Computed values

| crystal | space group | system | theory | remark | result |
|---|---|---|---|---|---|
| rhombohedral LiInTi2O6 | R3 | neutral In vacancy (VIn), 40-atom supercell, referenced to the pure elements | PBEsol | - | E_f 8.70 eV |
| monoclinic SiGe2N4 | P21/m | neutral Si vacancy (VSi), 28-atom supercell, referenced to the pure elements | PBEsol | - | E_f 11.80 eV |
| rhombohedral InScZnO4 | R3m | neutral Sc-on-Zn antisite (ScZn), 28-atom supercell, referenced to the pure elements | r2SCAN | - | E_f -3.76 eV |
| trigonal ZrHfS2Se2 | P-3m1 | neutral S-on-Se antisite (SSe), 24-atom supercell, referenced to the pure elements | r2SCAN | doubtful: it includes the strain energy of another functional's geometry | E_f -0.48 eV |
| SeS5 | C2 | - | PBE+D3(BJ) | - | theoretical bandgap 1.55 eV |
| HfGeSi4N8 | I-4 | - | PBE | doubtful: it includes the strain energy of another functional's geometry | ΔE_mix vs. I-42d GeSi2N4 and I-42d HfSi2N4 59.09 meV per atom |
| orthorhombic MnCl2 | Ccce | - | PBE+D3(BJ) | - | highest spin magnetic moment among all atomic sites 4.254 μB |
| Cs2In2Br3F3 | R3m | - | PET-MAD-S 1.6 (machine-learned potential) | - | average volume per atom 28.7 Å3/atom |